Computed values

Ta4Nb3WSi16 (101) surface (P222, orthorhombic) | DFT (r2SCAN) | surface energy per unit area: 1.76 J/m2
W2Si3 (110) surface (I4/mmm, tetragonal) | DFT (r2SCAN) | surface energy per unit area: 1.84 J/m2
(CO2)(TeF6) (P2/m, monoclinic), (001) slab | r2SCAN+rVV10 | surface energy per unit area: 0.12 J/m2
Na2S (210) surface (Pnma, orthorhombic) | DFT (r2SCAN) | surface energy per unit area: 0.48 J/m2
LiTa2B6 (11-21) surface (P6/mmm, hexagonal) | DFT (r2SCAN) | surface energy per unit area: 2.77 J/m2
OsPd11Au4Sn16 (10-10) surface (P-3m1, trigonal) | DFT (r2SCAN) | surface energy per unit area: 0.94 J/m2
ζ′-Ag2Ga (30-32) surface | DFT (r2SCAN) | surface energy per unit area: 0.83 J/m2
YAlGeTe (0001) surface (P-3m1, trigonal) | r2SCAN+rVV10 | surface energy per unit area: 0.16 J/m2
Sr3LaO4 (210) surface (P4/mmm, tetragonal) | r2SCAN+rVV10 | surface energy per unit area: 0.90 J/m2
Mg5TeSe3S (201) surface (Cm, monoclinic) | r2SCAN+rVV10 | surface energy per unit area: 0.60 J/m2
HfTiW2C4 (01-12) surface (P-3m1, trigonal) | DFT (r2SCAN) | surface energy per unit area: 2.75 J/m2
NdAl3C3 (R3m), (10-14) surface | r2SCAN+rVV10 (remark: may be polar) | surface energy per unit area: 1.66 J/m2
Zn4Be12Se15 (I-43m), (100) surface | r2SCAN+rVV10 | surface energy per unit area: 0.98 J/m2
RuIr2B2 (10-11) surface (P6_3/mmc, hexagonal) | DFT (r2SCAN) | surface energy per unit area: 2.24 J/m2
OsSi2P4 (P21), (010) surface | DFT (r2SCAN) (remark: may be polar) | surface energy per unit area: 1.43 J/m2
Sr26Zn12HfO40 (100) surface (Cm, monoclinic) | DFT (r2SCAN) | surface energy per unit area: 0.82 J/m2
Ta2Co2AlGe (210) surface (P-4m2, tetragonal) | DFT (r2SCAN) | surface energy per unit area: 2.33 J/m2
NiCu2Be2 (P4/mbm), (310) surface, no spin | DFT (r2SCAN) | surface energy per unit area: 1.90 J/m2
LiPb3SiSe4Br3 (01-11) surface (P3m1, trigonal) | DFT (r2SCAN) | surface energy per unit area: 0.13 J/m2
RbMoReO7 (Cmc21), (150) surface | r2SCAN+U+rVV10 (remark: perhaps lowered by a distortion) | surface energy per unit area: 0.36 J/m2
CuCdZnTe3 (601) surface (C2/m, monoclinic) | r2SCAN+rVV10 (remark: perhaps lowered by a distortion) | surface energy per unit area: 0.35 J/m2
Cu16Si7As2Se23 (11-1) surface (P1, triclinic) | DFT (r2SCAN) | surface energy per unit area: 0.38 J/m2
GaAl5P6 (10-10) surface (P31m, trigonal) | r2SCAN+rVV10 | surface energy per unit area: 1.04 J/m2
Ca2VWO6 (11-3) surface (P2_1/c, monoclinic) | r2SCAN+U | surface energy per unit area: 1.37 J/m2